At the PBEsol on HSE06 geometries level, N on C's site next to N on C's site in C (Fd-3m) (charge +1, spin 1/2, about D3d symmetry, nucleus: C with 4 C at 1.54 Å, 4.36 Å from the atom with the most spin, mean of 6 alike) shows a carbon-13 contact hyperfine coupling of 0.67 MHz, a b(¹³C) (where A∥ = a + 2b) of 0.20 MHz and an atomic spin population (Voronoi partitioning) of 0.000 electrons. According to r2SCAN on HSE06 geometries, the Mg-Cl pair (MgSi–ClC) in 4H-SiC (4H polytype, charge 0, spin 1/2, on the hexagonal site of C and the quasi-cubic site of Si, about C1 symmetry, nucleus: C with 4 Si at 1.85 to 1.90 Å, 4.36 Å from the atom with the most spin) (remark: in a test radical the isotropic part was over 25% off the all-electron value) has a carbon-13 contact hyperfine coupling of 27.4 MHz and a b(¹³C) (where A∥ = a + 2b) of 1.05 MHz.